ordered HfNiSi0.5Ge1.5 (space group Amm2, orthorhombic) by DFT-HSE06 => volume 15.3 Å³ per atom
Ti2FeAuCo2Al2 (space group P-4m2), +1.5% biaxial strain in the (001) plane, other dimensions held by SevenNet-l3i5 (machine-learned potential) (remark: doubtful: it relaxed to a cell whose proportions differ from the given one's by over 8%) => strain energy Es 5.633 meV/atom, direction-averaged in-plane stress σip (positive for tension) 4.394 GPa
Cu4Pd2Ti (space group C2/m, monoclinic) by DFT-r2SCAN => ΔHf -0.26 eV/atom
CsIO3 (space group R3m), -0.8% biaxial strain in the (0001) plane by PET-OMat-S (machine-learned potential) => strain energy Es 0.412 meV/atom, direction-averaged in-plane stress σip (positive for tension) -0.380 GPa